Simulation summary

crystal & space group & method & direction-averaged linear CTE at room temperature from PBEsol [ppm/°C] & average αL (PBEsol, 300–1000 K) [ppm/°C] & PBEsol Grüneisen parameter γ at room temperature & PBEsol temperature derivative of pressure at constant volume at room temperature [MPa/K] \\
\hline
zirconium tantalum iridium nitride (Zr3Ta2Ir3N) & P63/mcm & PBEsol, quasi-harmonic to first order & 6.9 & 7.3 & 1.99 & 4.83 \\